DFT results

With LAK on r2SCAN geometries, we obtain for R3m InGaZnO₄ with Al substituted for 6.25% of the Ga atoms (7.7×10²⁰ cm⁻³) (crystalline, separate Ga and Zn layers, periodic dopants (q = 0), undoped r2SCAN cell, w/o SOC) (remark: not checked against measurements) a computed bandgap of the undoped material of 1.978 eV and a computed eigenvalue gap between occupied and empty bands of the doped system on the k-mesh used of 2.009 eV.

With LAK on r2SCAN geometries, we obtain for Si₃Ge (P-4m2) with a substitutional Ga concentration of 2.5×10²⁰/cm³ (2.08% of Ge lattice sites) (ordered alloy, neutral dopants in a periodic supercell, undoped r2SCAN lattice parameters, without SOC) (remark: not checked against measurements) a computed bandgap of the undoped material of 0.929 eV.

With LAK on r2SCAN geometries, we obtain for GaN:Ge (P6₃mc) with [Ge] = 9.2×10²⁰ cm⁻³ (2.08% of N sites) (non-SOC calculation, ordered array of neutral impurities, host at its undoped r2SCAN lattice constants) (remark: not checked against measurements) a computed bandgap of the undoped material of 2.700 eV.

Calculations on 3C-SiC (F-43m) with Bi on 6.25% of the Si sites (3.0×10²¹ cm⁻³) (periodic array of neutral dopants, at the undoped r2SCAN lattice, no spin-orbit coupling) with LAK on r2SCAN geometries (remark: not checked against measurements) yield a computed bandgap of the undoped material of 2.134 eV.

With LAK on r2SCAN geometries, we obtain for heavily antimony-doped β-Ga₂O₃ (C2/m) with dopants occupying 4.17% of the gallium sites (1.6×10²¹ atoms/cm³) (neutral dopants periodically arranged on Cs sites with 6-fold oxygen coordination, undoped lattice constants from r2SCAN, SOC omitted) (remark: not checked against measurements) a computed bandgap of the undoped material of 3.243 eV.

Calculations on heavily tantalum-doped β-Ga₂O₃ (C2/m) with dopants occupying 4.17% of the gallium sites (1.6×10²¹ atoms/cm³) (periodic neutral impurity centers, 6 O in the first coordination shell, pristine r2SCAN lattice vectors, non-SOC calculation) with HSE06 on r2SCAN geometries (remark: not checked against measurements) yield a computed bandgap of the undoped material of 4.149 eV.

Calculations on GaN (P63mc) with Si on 2.78% of the N sites (1.2×10²¹ cm⁻³) (periodic array of neutral dopants, at the undoped r2SCAN lattice, no spin-orbit coupling) with HSE06 on r2SCAN geometries (remark: not checked against measurements) yield a computed bandgap of the undoped material of 3.199 eV.

Calculations on 3C-SiC:Ga (F-43m, 1.56% of Si sites, [Ga] = 7.6×10²⁰ cm⁻³) (non-SOC calculation, ordered array of neutral impurities, host at its undoped r2SCAN lattice constants) with DFT (r2SCAN) (remark: not checked against measurements) yield a computed bandgap of the undoped material of 1.720 eV.

Calculations on 3C-SiC:Ge (F-43m, 1.56% of C sites, [Ge] = 7.6×10²⁰ cm⁻³) (non-SOC calculation, ordered array of neutral impurities, host at its undoped r2SCAN lattice constants) with TASK on r2SCAN geometries (remark: not checked against measurements) yield a computed bandgap of the undoped material of 1.990 eV and a computed eigenvalue gap between occupied and empty bands of the doped system on the k-mesh used of 1.352 eV.

Calculations on Si₃Ge (P-4m2) with a substitutional N concentration of 7.5×10²⁰/cm³ (6.25% of Ge lattice sites) (ordered alloy, periodic array of neutral dopants, at the undoped r2SCAN lattice, site symmetry m, no spin-orbit coupling) with HSE06 on r2SCAN geometries (remark: not checked against measurements) yield a computed bandgap of the undoped material of 0.907 eV.

Calculations on silicon-doped InP (F-43m) with a dopant concentration of 6.1×10²⁰ atoms/cm³ (3.12% of the phosphorus replaced) (neutral dopant repeated periodically, cell clamped at the dopant-free r2SCAN+rVV10 lattice, SO coupling ignored) with LAK on r2SCAN geometries (remark: not checked against measurements) yield a computed bandgap of the undoped material of 1.599 eV.

With LAK on r2SCAN geometries, we obtain for c-Ge (Fd-3m) at a substitutional Ga doping level of 3.4×10²⁰ cm⁻³ (atomic fraction 0.781%) (neutral dopants in a periodic supercell, undoped r2SCAN lattice parameters, without SOC, CBM taken at L) (remark: not checked against measurements) a computed bandgap of the undoped material of 0.754 eV.